Computed values

| Formula | Symmetry | Theory | Remark | Energy of formation [eV per atom] |
|---|---|---|---|---|
| tetragonal CuGeP2 | I-42d | SCAN | doubtful: it includes the strain energy of another functional's geometry | -0.07 |
| cubic NbRhGe | F-43m | RPA@r²SCAN | - | -0.60 |
| tetragonal ScZr4 | I4/m | r²SCAN | - | 0.04 |
| tetragonal CaAgIn5 | P4/mmm | r²SCAN+SOC | - | -0.26 |
| trigonal SrMgAu2Ga2 | P-3m1 | r²SCAN+SOC | - | -0.66 |
| tetragonal ordered Mg0.8Zn0.2S | I-4m2 | GGA-PBEsol | - | -1.30 |
| monoclinic ordered ScBr2I0.5Cl0.5 | Cm | rVV10 | - | -2.01 |
| monoclinic W3Si2Ge4 | C2 | HSE06 | - | 0.03 |